Computed values

SevenNet-l3i5 (machine-learned potential) gives Ac1 O6 Os1 Rb2 (Fm-3m, #225) (remark: without LO-TO splitting) a maximum zone-center phonon frequency (no LO-TO splitting) of 741 cm⁻¹.
WC predicts that the (010) facet of La3 Sn2 Zn2 (Immm, #71) (9.0 Å film) has a near-Fermi-level density of states (DOS, window half-width ≈ 0.2 eV) of 1.044 states/eV per atom.
r2SCAN+rVV10 predicts that a neutral iron-on-aluminum antisite (8-fold site) in Al1 Fe2 Si1 (Pm-3m, #221) (32-atom cell, from the pure elements) has an E$_{form}$ of 0.40 eV.
DFT (PBEsol) predicts that the (010) facet of As1 Au1 Te4 (C2/m, #12) (6.3 Å film) has a WF of 4.87 eV.
r2SCAN meta-GGA gives a film with its surfaces parallel to the (10-10) planes of CsBr (cesium bromide) (about 13 Å thick, with K for the outermost Cs) an ionisation energy of 5.67 eV.
PET-OMat-S (machine-learned potential) gives As1 N2 P1 V4 (P-6m2, #187) an E$_{form}$ of -0.86 eV per atom.
r2SCAN+D4 predicts that the (100) facet of Hg3 S1 Te2 (Imm2, #44) (4.5 Å film) has an ionisation energy of 5.37 eV.
DFT (PBEsol) predicts that a neutral calcium-on-palladium antisite (5-fold site) in Ca2 Ga4 Pd3 Pt1 (P-4m2, #115) (30-atom cell) has an average outward movement of the atoms coordinating the defect site of 0.399 angstrom and a largest displacement of a host atom of 0.558 angstrom.
HSE06 hybrid DFT predicts that a neutral magnesium-on-zinc antisite (site 1 of 2) in Cd1 Mg1 O8 Zn6 (P3m1, #156) (32-atom cell, from the pure elements) (remark: doubtful: it includes the strain energy of another functional's geometry) has an E$_{form}$ of -2.35 eV.
r2SCAN meta-GGA gives Cu2Al2TeSeS2 (P1) an enthalpy of mixing ΔH$_{mix}$ from the P-4 end members CuAlSeS and CuAlTeS of 5.907 meV/atom.
HSEsol gives Ca3 Ge1 Ni7 Si1 (R3m, #160) a volume of 14.5 A^3/atom.
HISS predicts that the (001) surface of NbIr (Pmma) (14.5 Å film) has a WF of 4.51 eV.
MS0 predicts that ruthenium-site silver in La1 Pd1 Ru1 Y1 (F-43m, #216) (1 in 8) has a near-Fermi-level density of states (DOS, window half-width ≈ 0.4 eV) of 0.511 states/eV per atom.
SevenNet-0 (machine-learned potential) predicts that Sr4CaAl9 (R-3m) has an incompressibility of 44 GPa.
HSE06 hybrid DFT gives a (101) film of Ag2Cu3 (about 8 Å thick) a WF of 4.17 eV.
HSE06 hybrid DFT gives the (11-20) facet of Ba2 Cu1 Pt1 Zn6 (R-3m, #166) (9.9 Å film) a WF of 3.28 eV.
DFT (PBEsol) predicts that the (100) surface of La3Co2Si2N3 (I4/mmm) (7.5 Å film) has a near-Fermi-level density of states (DOS, window half-width ≈ 0.2 eV) of 0.348 states/eV per atom.
HSE06 hybrid DFT predicts that In substituting for Si in NbNiSi (P4/nmm) (1 in 8) has a near-Fermi-level density of states (DOS, window half-width ≈ 0.4 eV) of 0.570 states/eV per atom.
PET-OMat-S (machine-learned potential) predicts that Ag1 Cu1 In2 S8 Sb2 (Imm2, #44) has a G$_{Hill}$ of 20.11 GPa, an E$_{VRH}$ of 54.48 GPa, a maximum zone-centre phonon frequency ω$_{max}$ of the modelled cell of 323.3 cm⁻¹, an enthalpy of mixing ΔH$_{mix}$ from the Imma end members AgInSbS$_4$ and CuInSbS$_4$ of 4.250 meV/atom, a polycrystalline Poisson's ratio ν (Hill average) of 0.354 and an aggregate compressional wave velocity V$_P$ of 4.358 km/s.
PET-OMAD-S (machine-learned potential) predicts that SrCaMg2Zn2Ge4 (C222) has an E$_{form}$ of -0.41 eV per atom.
BEEF-vdW gives cobalt-site nickel in Co1 La1 Pd1 Sb2 (Cmme, #67) (1 in 6) (remark: doubtful: it includes the strain energy of another functional's geometry) an energy of substitution of -0.32 eV.
LDA+U predicts that a neutral vanadium monovacancy (4-fold site) in Mg1 O10 V4 (P-1, #2) (30-atom cell) has a net spin magnetic moment per cell of 1 μ_B and a maximum atom-resolved spin moment of 0.627 μ_B.
AM05 gives the (11-20) facet of N2 Nb1 Sc1 (P6$_3$/mmc, #194) (4.6 Å film) (remark: doubtful: it includes the strain energy of another functional's geometry) a surface energy γ of 3.13 J m⁻².
DFT (PBEsol) gives the (10-10) facet of Al3 Cu1 Ni2 Y3 (P-62m, #189) (12.1 Å film) a WF of 3.12 eV.